compound & theory & remark & result \\
\hline
amorphous ZrO2–La2O3 (88.9 mol% ZrO2, 11.1 mol% La2O3) & r2SCAN+rVV10 & a learned potential made the glass; this method failed its lab check; its conductivities tend to be low & thermal conductivity (Allen-Feldman, 100 K) 0.464 W/(m K); thermal conductivity (Allen-Feldman, 150 K) 0.650 W/(m K); thermal conductivity (Allen-Feldman, 200 K) 0.781 W/(m K); thermal conductivity (Allen-Feldman, 250 K) 0.870 W/(m K); thermal conductivity (Allen-Feldman, 400 K) 1.01 W/(m K); thermal conductivity (Allen-Feldman, 500 K) 1.05 W/(m K) \\
amorphous Al2O3–La2O3–SiO2 (77.8 mol% Al2O3, 7.4 mol% La2O3, 14.8 mol% SiO2) & r2SCAN+rVV10 & a learned potential made the glass; this method failed its lab check; its conductivities tend to be low & thermal conductivity (Allen-Feldman, 100 K) 0.487 W/(m K); thermal conductivity (Allen-Feldman, 150 K) 0.766 W/(m K); thermal conductivity (Allen-Feldman, 200 K) 0.980 W/(m K); thermal conductivity (Allen-Feldman, 250 K) 1.14 W/(m K); thermal conductivity (Allen-Feldman, 400 K) 1.41 W/(m K); thermal conductivity (Allen-Feldman, 500 K) 1.49 W/(m K) \\
amorphous SiO2–Y2O3–B2O3 (87 mol% SiO2, 10.2 mol% Y2O3, 2.8 mol% B2O3) & r2SCAN+rVV10 & a learned potential made the glass; this method failed its lab check; its conductivities tend to be low & thermal conductivity (Allen-Feldman, 100 K) 0.391 W/(m K); thermal conductivity (Allen-Feldman, 150 K) 0.528 W/(m K); thermal conductivity (Allen-Feldman, 200 K) 0.625 W/(m K); thermal conductivity (Allen-Feldman, 250 K) 0.695 W/(m K); thermal conductivity (Allen-Feldman, 400 K) 0.825 W/(m K); thermal conductivity (Allen-Feldman, 500 K) 0.873 W/(m K) \\
amorphous Ge25Se8S67 (at.%) & r2SCAN+rVV10 & a learned potential made the glass; this method failed its lab check; its conductivities tend to be low & thermal conductivity (Allen-Feldman, 600 K) 0.171 W/(m K) \\
amorphous Ge5Te47Se48 (at.%) & r2SCAN+rVV10 & a learned potential made the glass; this method failed its lab check; its conductivities tend to be low & thermal conductivity (Allen-Feldman, 100 K) 0.125 W/(m K); thermal conductivity (Allen-Feldman, 150 K) 0.129 W/(m K); thermal conductivity (Allen-Feldman, 200 K) 0.131 W/(m K); thermal conductivity (Allen-Feldman, 250 K) 0.131 W/(m K); thermal conductivity (Allen-Feldman, 400 K) 0.132 W/(m K); thermal conductivity (Allen-Feldman, 500 K) 0.132 W/(m K) \\
amorphous Ga14Ge27Si13Te46 (at.%) & r2SCAN+rVV10 & a learned potential made the glass; this method failed its lab check; its conductivities tend to be low & thermal conductivity (Allen-Feldman, 100 K) 0.143 W/(m K); thermal conductivity (Allen-Feldman, 150 K) 0.151 W/(m K); thermal conductivity (Allen-Feldman, 200 K) 0.154 W/(m K); thermal conductivity (Allen-Feldman, 250 K) 0.156 W/(m K); thermal conductivity (Allen-Feldman, 400 K) 0.158 W/(m K); thermal conductivity (Allen-Feldman, 500 K) 0.158 W/(m K) \\
amorphous Ge38Te22Se40 (at.%) & r2SCAN+rVV10 & a learned potential made the glass; this method failed its lab check; its conductivities tend to be low & thermal conductivity (Allen-Feldman, 600 K) 0.150 W/(m K) \\
amorphous Ge13Se56S31 (at.%) & r2SCAN+rVV10 & a learned potential made the glass; this method failed its lab check; its conductivities tend to be low & thermal conductivity (Allen-Feldman, 600 K) 0.126 W/(m K) \\
amorphous Ga8Ge11Se81 (at.%) & r2SCAN+rVV10 & a learned potential made the glass; this method failed its lab check; its conductivities tend to be low & thermal conductivity (Allen-Feldman, 600 K) 0.139 W/(m K) \\
amorphous Hf0.73Al0.27O0.93N0.62 & r2SCAN+rVV10 & a learned potential made the glass; this method failed its lab check; its conductivities tend to be low & thermal conductivity (Allen-Feldman, 600 K) 0.936 W/(m K) \\
amorphous Ge24Ga12Se64 & r2SCAN+rVV10 & a learned potential made the glass; this method failed its lab check; its conductivities tend to be low & thermal conductivity (Allen-Feldman, 100 K) 0.153 W/(m K); thermal conductivity (Allen-Feldman, 150 K) 0.165 W/(m K); thermal conductivity (Allen-Feldman, 200 K) 0.171 W/(m K); thermal conductivity (Allen-Feldman, 250 K) 0.174 W/(m K); thermal conductivity (Allen-Feldman, 400 K) 0.178 W/(m K); thermal conductivity (Allen-Feldman, 500 K) 0.179 W/(m K) \\
amorphous Ge32Sb27Te41 (at.%) & r2SCAN+rVV10 & a learned potential made the glass; this method failed its lab check; its conductivities tend to be low & thermal conductivity (Allen-Feldman, 600 K) 0.154 W/(m K) \\